DFT results

Within PET-OMat-S (machine-learned potential), MgNi6As4 (P-6m2) is found to have a bulk elastic modulus of 136 GPa. Lu6O3N2 (C2/m) (+0.75% biaxial strain in the (100) plane) was studied in DFT (PBEsol), where its mean atomic volume equals 14.1 Å³ per atom. Rb3AlF6 (I4/m) was studied in DFT (PBEsol), where its E$_{f}$ equals -3.16 eV/atom. Mn$_{5}$CoNi (R3m) ((0001) plane strained biaxially by -2%) was studied in hybrid DFT (HSE06), where its mean atomic volume equals 9.9 Å³ per atom. Within DFT (r2SCAN), IrCo$_{5}$ (P-62m) (shear strain of +3.6% between the [1-100] and [0001] directions) is found to have a net magnetization of 1.62 μ_B/atom. CuAg (P2$_{1}$/m) was studied in optB88-vdW, where its DOS within ~0.2 eV of E$_{F}$ equals 0.292 states/eV per atom and its mean Fermi speed equals 10.32 10⁵ m/s. Within HISS, Cr$_{4}$AgHgSe$_{8}$ (F-43m) (tetrahedral magnetic structure) is found to have a theoretical energy gap of 0.00 eV. Within DFT (r2SCAN), Sr$_{4}$Sn$_{3}$Si (Pmm2) is found to have a mass density of 4.598 g/cm3, an average nearest-neighbour interatomic distance of 3.126 Å, a lattice parameter along the a axis of 4.429 Å, a b lattice parameter of 5.035 Å, a c-axis length of 11.90 Å and an average Sn-site bond length (2 nearest neighbors) of 2.877 Å. Ti3PtSi4 (Pm) (+1.5% uniaxial strain along [001], other dimensions held) was studied in DFT-LDA, where its theoretical energy gap equals 0.00 eV. Within DFT (r2SCAN), La$_{4}$CoAg$_{2}$ (C2/m) (at 6 GPa) is found to have a theoretical energy gap of 0.00 eV. Fe$_{7}$Si$_{2}$O$_{12}$ (C2/c) was studied in PBEsol+SOC, where its DOS within ~0.4 eV of E$_{F}$ equals 0.686 states/eV per atom, its maximum spin magnetic moment on a single atom equals 3.585 μ_B and its largest absolute orbital contribution to an atom's magnetic moment equals 0.061 μ_B. AuAg$_{4}$Zn$_{4}$ (I4/mmm) was studied in DFT (r2SCAN), where its DOS within ~0.2 eV of E$_{F}$ equals 0.271 states/eV per atom, its VRH shear modulus G equals 20.01 GPa, its Young's modulus (Voigt–Reuss–Hill average) equals 56.54 GPa, its c$_{11}$ equals 136.7 GPa, its c$_{12}$ equals 90.56 GPa and its c$_{13}$ equals 107.2 GPa.